Simulation summary

| Crystal | Symmetry | Case | Method | Remark | E_f [eV] |
|---|---|---|---|---|---|
| HfNiZn11 | P-1 | neutral O interstitial, 26-atom cell, from the pure elements | DFT-HSE06 | doubtful: it includes the strain energy of another functional's geometry | -1.04 |
| tetragonal BaTiNiP₂ | I-4m2, #119 | point defect Ni_P×, vs. pure elements, 25 atoms/cell | OFR2 | doubtful: it includes the strain energy of another functional's geometry | 3.41 |
| trigonal Ta₃NbV₂C₆ | P3m1, #156 | point defect Va_C× (site 6 of 6), vs. pure elements, 48 atoms/cell | PET-OMAD-S (machine-learned potential) | - | -0.36 |
| trigonal LuPdSn | P31m, #157 | point defect V_Sn×, vs. pure elements, 27 atoms/cell | DFT-PBEsol | - | 2.47 |
| trigonal Ba₃ScTa₂O₉ | P-3m1, #164 | point defect V_Ta×, vs. pure elements, 30 atoms/cell | DFT-r2SCAN | - | 12.41 |
| hexagonal Y₂Co₃Ge | P6₃/mmc, #194 | point defect V_Ge×, vs. pure elements, 36 atoms/cell | MACE-MPA-0 (machine-learned potential) | - | 3.19 |
| ordered ZrSe₁.₅Te₀.₅ | - | point defect V_Se× (site 1 of 3) in a sheet, vs. pure elements, 36 atoms/cell | DFT-HSE06 | doubtful: it includes the strain energy of another functional's geometry | 3.30 |
| orthorhombic In₃Ga₅P₅As₃ | Pmm2, #25 | point defect V_As× (next to 4 In), vs. pure elements, 32 atoms/cell | DFT-HSE06 | doubtful: it includes the strain energy of another functional's geometry | 2.56 |